Simulation summary

According to PBEsol, SnMgN2 in R3m (remark: without LO-TO splitting) has a highest optical phonon frequency at Γ of 663 cm⁻¹.
According to PET-OMat-S (machine-learned potential), 2H-Au ((11-20) biaxial strain, ε = -0.8%) (remark: without LO-TO splitting) has a highest optical phonon frequency at Γ of 139 cm⁻¹.
At the MACE-MPA-0 (machine-learned potential) level, Rh2YSi2 in I4/mmm (under 2 GPa) (remark: without LO-TO splitting) shows a highest optical phonon frequency at Γ of 430 cm⁻¹.
At the PET-OMAD-S (machine-learned potential) level, Al3Ga3In2N8 in Pm (remark: without LO-TO splitting) shows a highest optical phonon frequency at Γ of 781 cm⁻¹.
According to MACE-MPA-0 (machine-learned potential), Sn6Cu2Pd3Co in P-3m1 (remark: without LO-TO splitting) has a highest optical phonon frequency at Γ of 211 cm⁻¹.
According to MACE-MPA-0+D3(BJ) (machine-learned potential), Sn2SrPbO6 in Pmm2 (remark: without LO-TO splitting) has a highest optical phonon frequency at Γ of 725 cm⁻¹.
At the PBE+D3(BJ) level, CdHgS2 in P-4m2 (+2.25% shear strain between [110] and [001]) (remark: without LO-TO splitting) shows a highest optical phonon frequency at Γ of 277 cm⁻¹.
According to RPBE, BiNiRe in F-43m (remark: doubtful: differences from other cells or methods may come from unequal k-meshes, smearings or other settings; without LO-TO splitting) has a highest optical phonon frequency at Γ of 201 cm⁻¹.